DFT results

| formula | symmetry | system | method | remark | result |
|---|---|---|---|---|---|
| Mn3Fe3Pt2Ni4 | P2/m | - | DFT (r2SCAN) | - | average DOS within approximately ±0.4 eV of the Fermi level 0.567 states/eV per atom; spin polarisation near the Fermi level -29.78 %; largest local spin magnetic moment μ_spin 3.696 μ_B |
| Pd3Se2 | R3 | - | optB88-vdW | - | average DOS within approximately ±0.4 eV of the Fermi level 0.399 states/eV per atom |
| SnCu3 | P63/mmc | - | DFT-PBEsol | - | average DOS within approximately ±0.4 eV of the Fermi level 0.267 states/eV per atom |
| ZnCrTi2 | P4/mmm | Ta on the Ti site, site fraction 1/16 | r²SCAN+SOC | - | average DOS within approximately ±0.4 eV of the Fermi level 0.940 states/eV per atom |
| BaPt4Ge12 | Im-3 | Cu substituting for Pt, 1 in 8 | r²SCAN+SOC | - | average DOS within approximately ±0.4 eV of the Fermi level 0.455 states/eV per atom |
| Al4CuRuW2 | Pmm2 | neutral Cu on the Al site (next to 8 Al and 4 W), 32-atom host supercell | WC | - | average DOS within approximately ±0.4 eV of the Fermi level 0.603 states/eV per atom |
| Ga4Co3Mn | P4/mmm | Fe on the Co site (8-fold site), site fraction 1/12 | DFT (r2SCAN) | doubtful | average DOS within approximately ±0.4 eV of the Fermi level 0.443 states/eV per atom; spin polarisation near the Fermi level -12.36 %; cell spin magnetic moment 8.403 μ_B; largest local spin magnetic moment μ_spin 3.301 μ_B |
| ZnAuYLa | P4mm | - | DFT-PBEsol | - | average DOS within approximately ±0.4 eV of the Fermi level 0.879 states/eV per atom |
| VInCd2As4 | I-4 | - | DFT-PBEsol | - | average DOS within approximately ±0.4 eV of the Fermi level 0.295 states/eV per atom |
| MnPd8 | I4/mmm | neutral Mn-on-Pd antisite (next to 2 Mn and 10 Pd), 27-atom cell | DFT-PBEsol | - | average DOS within approximately ±0.4 eV of the Fermi level 1.139 states/eV per atom; spin polarisation near the Fermi level 18.62 %; cell spin magnetic moment 19.75 μ_B; largest local spin magnetic moment μ_spin 3.885 μ_B |
| Cu | - | - | DFT (r2SCAN) | - | average DOS within approximately ±0.4 eV of the Fermi level 0.285 states/eV per atom |
| Ga3Co6Fe | P21/m | - | DFT (r2SCAN) | - | average DOS within approximately ±0.4 eV of the Fermi level 0.486 states/eV per atom; spin polarisation near the Fermi level -30.56 %; largest local spin magnetic moment μ_spin 3.057 μ_B |
| Al2In3As5 | C2/m | neutral vacancy on the In sublattice (site 2 of 2), 30-atom host supercell | DFT (r2SCAN) | - | average DOS within approximately ±0.4 eV of the Fermi level 0.475 states/eV per atom |
| AlIn2Sb3 | Cmc21 | Zn on the Al site, site fraction 1/4 | hybrid DFT (HSE06) | - | average DOS within approximately ±0.4 eV of the Fermi level 0.261 states/eV per atom |
| BiAg4Ba2As3 | P-4m2 | - | hybrid DFT (HSE06) | doubtful | average DOS within approximately ±0.4 eV of the Fermi level 0.230 states/eV per atom |
| WFeLaNaO6 | P21 | Ca on the La site, site fraction 1/4 | DFT (r2SCAN) | - | average DOS within approximately ±0.4 eV of the Fermi level 0.153 states/eV per atom; spin polarisation near the Fermi level -100 %; cell spin magnetic moment 17 μ_B; largest local spin magnetic moment μ_spin 3.744 μ_B |
| ZnNi4Sc | F-43m | neutral Zn on the Ni site, 24-atom host supercell | HSE12 | - | average DOS within approximately ±0.4 eV of the Fermi level 0.342 states/eV per atom |
| NiCoSi | Pnma | - | mTASK | - | average DOS within approximately ±0.4 eV of the Fermi level 0.729 states/eV per atom |
| W4VSi10 | Fmmm | - | DFT-PBEsol | - | average DOS within approximately ±0.4 eV of the Fermi level 0.232 states/eV per atom |
| W3NbSe4Te4 | Pm | - | OFR2 | - | average DOS within approximately ±0.4 eV of the Fermi level 0.374 states/eV per atom |
| Rh5Ba2Ge4 | Fmmm | neutral vacancy on the Ba sublattice, 33-atom host supercell | hybrid DFT (HSE06) | - | average DOS within approximately ±0.4 eV of the Fermi level 0.305 states/eV per atom |
| Ti11SbAl4C8 | Aem2 | far pair | r²SCAN-L | - | average DOS within approximately ±0.4 eV of the Fermi level 0.358 states/eV per atom |
| Ir2TaZrSi2 | P21/m | - | HSEsol | - | average DOS within approximately ±0.4 eV of the Fermi level 0.353 states/eV per atom |
| VB3 | R-3m | neutral vacancy on the vanadium sublattice, 32-atom host supercell | DFT (r2SCAN) | - | average DOS within approximately ±0.4 eV of the Fermi level 0.275 states/eV per atom |